Computed values

guanidinium tribromocadmate (C2/c), electrons in the conduction band | HSE06 + spin-orbit coupling | Seebeck coefficient at 300 K (doping 1e+18 per cm³): -394 μV/K | Seebeck coefficient at 300 K (doping 1e+19 per cm³): -204 μV/K | Seebeck coefficient at 300 K (doping 1e+20 per cm³): -64 μV/K
LiAuF6 (R-3), electrons | r2SCAN + spin-orbit coupling (remark: The electrons are so heavy that they may hop rather than move in bands, which the calculation assumes) | Seebeck coefficient at 300 K (doping 1e+18 per cm³): -853 μV/K | Seebeck coefficient at 300 K (doping 1e+19 per cm³): -654 μV/K | Seebeck coefficient at 300 K (doping 1e+20 per cm³): -456 μV/K | Seebeck coefficient at 300 K (doping 1e+21 per cm³): -256 μV/K
BaGa₂Te₄ (Cccm), electrons in the conduction band | HSE06 + spin-orbit coupling | Seebeck coefficient at 300 K (doping 1e+18 per cm³): -317 μV/K | Seebeck coefficient at 300 K (doping 1e+19 per cm³): -138 μV/K | Seebeck coefficient at 300 K (doping 1e+20 per cm³): -37 μV/K
MgBe2N2 (P-3m1), holes | r2SCAN + spin-orbit coupling | Seebeck coefficient at 300 K (doping 1e+18 per cm³): 606 μV/K | Seebeck coefficient at 300 K (doping 1e+19 per cm³): 408 μV/K | Seebeck coefficient at 300 K (doping 1e+20 per cm³): 217 μV/K | Seebeck coefficient at 300 K (doping 1e+21 per cm³): 67 μV/K